DFT results

crystal; symmetry; system; theory; remark; surface energy γ [J m⁻²]
Pd2AsTe; P-6m2; (11-20) surface, 7.9 Å film; HSEsol; doubtful: it includes the strain energy of another functional's geometry; 0.60
Ti2Pt2Pd; P4/mbm; (100) surface, 3.6 Å film; r²SCAN; -; 1.90